## MgNi5P2 (Immm), (010)-oriented surface, 12.7 Å thin film
BEEF-vdW results
work function: 4.36 eV

## V5Se4 (I4/m), Si_{V} (12-fold site), 6.67% Si doping
HSE12 results
density of states within about 0.4 eV of the Fermi level: 0.174 states/eV per atom

## ScSbSeTe2 (C2/m)
rVV10 results
lowest optical phonon at the zone centre (negative if imaginary): 39.25 cm⁻¹

## MgPtIn (I4mm), (100) surface, 15.6 Å film
DFT-LDA results
work function: 4.17 eV

## Ge8S3Se3Te2 (Cm), sheet, 1-layer
DFT-LDA results
remark: doubtful: it includes the strain energy of another functional's geometry
formation energy: -0.13 eV/atom

## SrRuPb2O6 (P2_1/c), (001)-oriented surface, 12.4 Å thin film
vdW-DF-cx results
density of states within about 0.2 eV of the Fermi level: 0.373 states/eV per atom
spin polarisation near the Fermi level: -35.78 %
largest spin moment on one atom: 1.216 μB

## MoIr3Al2 (P4/mmm), (110) surface, 10.2 Å film
MACE-MPA-0 (machine-learned potential) results
surface energy: 2.42 J/m2

## BaRh2Zn2 (I4/mmm)
r2SCAN meta-GGA results
density of states within about 0.2 eV of the Fermi level: 0.372 states/eV per atom

## Ti3Ag3S8 (R-3m), neutral Xe_{i}, 28-atom simulation cell
HSE06 hybrid DFT results
remark: doubtful: the average over energy may be far from the value at the Fermi level itself, and can even change the other way
density of states within about 0.4 eV of the Fermi level: 0.145 states/eV per atom

## AuCuSn2 (R-3), (11-20) surface, 3.7 Å film
DFT (PBEsol) results
surface energy: 0.69 J/m2

## Y2SSeH2 (P-3m1), (11-20)-oriented surface, 7.5 Å thin film
HSE06 hybrid DFT results
distance between the film's outermost nuclei: 6.050 Å
shortest distance between two atoms: 2.031 Å

## trigonal Na3InCl6, (0001)-oriented surface, 12.4 Å thin film
r2SCAN meta-GGA results
ionization potential: 8.69 eV

## Hf2Zr3C2N3 (I4/mmm)
DFT (PBEsol) results
bulk modulus: 263 GPa

## Ga2B4As3Sb3 (P3m1), neutral As_{B} (site 2 of 4), 36-atom simulation cell
PBEsol+D3(BJ) results
largest spin moment on one atom: 0.000 μB

## La6As3BiSb2 (C2/m)
WC results
remark: doubtful: it includes the strain energy of another functional's geometry
energy of mixing from La2AsBi and La2AsSb in the P4/mmm structure: -0.107 meV/atom

## Zr3Ta5C8 (C2/m), neutral v_{Zr} (site 2 of 2), 48-atom cell, μi = μi(pure element)
r²SCAN+SOC results
remark: doubtful: it includes the strain energy of another functional's geometry
formation energy: 6.19 eV

## Fe3Co2Ni2 (R3m), (11-20)-oriented surface, 3.7 Å thin film
DFT (PBEsol) results
surface energy: 2.69 J/m2

## WTi2IrO8 (Cmm2), F_{O} (site 2 of 4), 6.25% F doping
HISS results
density of states within about 0.4 eV of the Fermi level: 0.101 states/eV per atom

## Rb2IrO2F4 (C2/m), (110)-oriented surface, 20.7 Å thin film
DFT (PBEsol) results
work function: 4.04 eV

## Fe5Ir (P4/mmm), (101) surface, 10.7 Å film
PBEsol+DMFT results
calculated band gap: 0.00 eV

## Ca2Cu3Ga (P6_3/mmc)
PET-MAD-S 1.6 (machine-learned potential) results
lowest optical phonon at the zone centre (negative if imaginary): 78.02 cm⁻¹

## ordered Ru2Si1.5Ge1.5 (C222)
TPSSh results
calculated band gap: 0.77 eV

## Hf2TlC MAX phase, B_{C}, 1 in every 8 substituted
r2SCAN meta-GGA results
density of states within about 0.4 eV of the Fermi level: 0.283 states/eV per atom

## RbBrCl2 (R-3m), neutral Cl vacancy, 48-atom cell, from the pure elements
WC results
formation energy: 1.43 eV